r²SCAN+rVV10 predicts that cation-anion co-doped Hf0.5Zr0.5O2 (La on 6.25% of metal sites, F on 3.12% of anion sites) in the antipolar orthorhombic Pbca phase (stress-free, one quasi-random Hf15Zr15La2O62F2 cell) (remark: not checked against measurements) has a shortest pseudocubic lattice parameter of 5.062 angstrom, a middle pseudocubic lattice parameter of 5.117 angstrom and a long-axis lattice parameter of the pseudocubic cell of 5.264 angstrom.

r²SCAN+rVV10//rev-vdW-DF2 gives the reaction Mo(NH)(OH)Cl2* → Mo(NH)Cl2* + OH* on Mo/N-terminated β-Mo2N(001) (remark: this method puts whole depositions too far uphill; the program warned about an electronic state) a ΔE of reaction with adsorbates at infinite separation of 0.82 eV.

r²SCAN predicts that an O atom (bonded to 2 In and 2 Ga; 2.74 Å from the defect) at interstitial H (charge +1; as a hydroxyl; nearest metals In at 2.6 Å, In at 2.6 Å, Zn at 2.8 Å, Ga at 3.0 Å and Ga at 3.0 Å) in amorphous InGaZnO4 of low density (5.53 g/cm³) (remark: not checked against measurements; a learned potential made the glass; without the cell's charged background, about 0.2 eV higher per unit of positive charge; with the core hole its sign may differ) has a ΔE_B(O 1s, initial state) with respect to the pristine-film O average of 0.03 eV and a change in the atom's initial-state O 1s binding energy on introducing the defect of 0.06 eV.

ωB97X-D3(BJ) gives the product complex of the gas-phase protolysis Ru(EtCp)(dmpd) + HI → Ru(EtCp)I + Hdmpd (singlet; Hdmpd: 2,4-dimethyl-1,3-pentadiene, dmpd: 2,4-dimethylpentadienyl) an entropy relative to the separated reactants at 298 K and 1 bar of -154.2 J/(mol K) and a sum of Hirshfeld charges on the atoms of the first reactant of 0.23 e.

HSE06 on r²SCAN geometries predicts that the F-43m phase of SiGe with C-for-Ge substitution at 6.25% of the Ge positions (doping level 1.5×10²¹ cm⁻³) (ordered alloy, periodic array of neutral dopants, at the undoped r2SCAN lattice, no spin-orbit coupling) (remark: not checked against measurements) has a conduction band energy at the L point with respect to the CBM in the pristine host of 0.426 eV.

rev-vdW-DF2 predicts that *H2O → *OH + *H on Mo(110) predosed with oxygen to 10.7 atoms nm⁻² (1.12 nm² cell) (remark: this method missed its lab check on clean surfaces' barriers; the layer has a lower arrangement that the search missed; counts from the reactant's rearranged layer; any barrier to entering the layer is left out) has a transition-state energy relative to the gas-phase reactant of -0.02 eV.

ωB97M-V//ωB97X-D3(BJ) predicts that gaseous CBrI2 (name: bromodiiodomethyl radical) has a cation relaxation energy (E_relaxed − E_neutral geometry) of -0.13 eV and an E(anion//anion) − E(anion//neutral) of -1.04 eV.

HSE06-D3(BJ)//r²SCAN+rVV10 predicts that the etch step PF3(g) → F (on 1 Ti) + PF2 (on 1 O and 1 Ti) (PF3 breaking its P-F bond) on clean rutile TiO2(110) surface (1.15 nm² cell) (remark: not checked against measurements; sensitive to the slab's thickness) has an intrinsic activation energy (relative to the adsorbed reactant) of 0.94 eV, an E_TS relative to the separated reactants of 0.34 eV, a reverse activation barrier, E_a,rev of 2.03 eV and a largest cumulative energy rise between any state and a later one on the reaction pathway of 0.94 eV.

ωB97M-V//r²SCAN+rVV10 gives the reaction [C4H9O3P]H* + HfCl4 → [C4H9O3P]HfCl3* + HCl at a full inhibitor layer of butylphosphonic acid (bound by BuPO3H2 + OH* → PC4H10O3* + H2O; 4.7 per nm²), less one molecule per cell, on amorphous Ta2O5 with 4.7 OH per nm² (1.27 nm² cell) (remark: not checked against measurements; a chelated product may be lower; one patch of a glass that a learned potential made; the reference layer relaxed to a lower form; the slab has a lower form) a reaction energy between isolated reactants and isolated products of -0.53 eV.

HSE06//r²SCAN+rVV10 predicts that a lone Rh ad-atom directly on InAs(110), with no layer in between (remark: the same calculation in r2SCAN+rVV10 missed its lab check on barriers; the adatom is metastable, as it's lower once it enters or rearranges the surface; it lies within the top layers, so is no ordinary adatom) has a hopping barrier along the easiest diffusion direction of 0.497 eV and a hopping barrier in the direction with the second-lowest diffusion barrier of 1.204 eV.

HSE06 (partly with r²SCAN force constants) + T-matrix and Boltzmann transport predicts that Cr on C's site in 4H-SiC in P63mc (4H polytype, quasi-cubic (k) C site, charge +1, 3 unpaired electrons, Cr relaxed off the site, like an interstitial beside a vacancy, no free-carrier scattering, 1e20 defects/cm³) (remark: the same calculation in r2SCAN missed its lab check on dopants that give free carriers; the defect's scattering is probably a little low; leaves out scattering by the defect's spin or reorientation; from a small supercell, whose images affect the defect strongly) has a mean defect scattering rate of 2 THz phonons of 0.67 ns⁻¹, a mean defect scattering rate of 3 THz phonons of 5.7 ns⁻¹, a mean defect scattering rate of 4 THz phonons of 86 ns⁻¹, a mean defect scattering rate of 6 THz phonons of 150 ns⁻¹, a mean defect scattering rate of 8 THz phonons of 230 ns⁻¹ and a mean defect scattering rate of 12 THz phonons of 170 ns⁻¹.

rev-vdW-DF2 gives an ordered monolayer of the phosphonic acid C12H11O3P (R-PO(OH)2 → RPO3H* + ½ H2, R = biphenyl-4-yl) on bare (111)-oriented copper surface (3.64 molecules per nm², 1 per cell) (remark: this kind of calculation missed its lab check; such changes were mostly too negative) a work-function modification Δϕ due to the coating of -0.99 eV.

PBE0-D3(BJ) gives the gas-phase reaction RhCp(vtms)(CO) → RhCp(CO) + SiMe3(vinyl) (vtms: vinyltrimethylsilane) a minimum Rh-C distance to the leaving ligand in the reactant of 2.115 angstrom, a maximum Rh-C distance to the leaving ligand in the reactant of 2.151 angstrom, a total Wiberg-Mayer bond index to the leaving ligand of 1.02, a q_Bader(LG), reactant (LG = leaving group) of -0.12 e and an electronic dissociation energy to frozen fragments of 274 kJ mol⁻¹.

r²SCAN ΔSCF on r²SCAN+rVV10 geometries gives a C atom (in C8H10O2Ru; bonded to 2 H, C and Ru; one of 2 alike) of the adsorbed product of the step Ru(dmbd)(CO)3 → Ru(dmbd)(CO)2* + CO* (dmbd = 2,3-dimethylbutadiene) on (2×2)-O/Ru(0001) (0.25 ML, hcp hollow) (coverage 0.99 per nm²) (remark: not checked against measurements; the product may have lower forms) a core-level C 1s binding-energy shift (relative to C bonded to 2 H, C and Ru in gaseous Ru(dmbd)(CO)3, after adding the adsorbate-free surface's work function) of -1.16 eV, an initial-state part of the C 1s shift (relative to C bonded to 2 H, C and Ru in gaseous Ru(dmbd)(CO)3, after adding the adsorbate-free surface's work function) of 0.86 eV and a final-state (screening) part of the C 1s shift (relative to C bonded to 2 H, C and Ru in gaseous Ru(dmbd)(CO)3, after adding the adsorbate-free surface's work function) of -2.02 eV.

LDA gives Al-doped monoclinic HfO2 (P21/c) with Al on 12.5% of cation sites and charge-compensating vacancies on 3.12% of O sites (stress-free, one quasi-random Hf28Al4O62 cell) a mean static relative permittivity at constant strain of 17.2, a lowest principal static dielectric constant at constant strain of 14.3, an intermediate principal static dielectric constant (strain-clamped) of 18.3 and a highest principal static k value at fixed strain of 19.1.

PBEsol ΔSCF on r²SCAN+rVV10 geometries predicts that a Ta atom (bonded to 5 N, and to O of the surface) of intact adsorbed Ta(NMe2)5 on hydroxylated monoclinic HfO2(-111) surface (2.3 terminal OH/nm², 2.3 bridging OH/nm²) (coverage 0.76 per nm²) (remark: its lab check passed, but had no case like this; its calibration, in a metal, may not carry over; at best metastable, as a reacted form is lower; less sure for a transition metal in a compound) has a Ta 4f7/2 core-electron binding energy (CEBE) from the adsorbate-free substrate's vacuum level on a scale anchored to one measured line of 28.63 eV.